DFT results

Crystal & Symmetry & Theory & Calculated band gap [eV] \\
\hline
Be1 Br6 Na4 & Cc, #9 & r2SCAN+rVV10 & 4.88 \\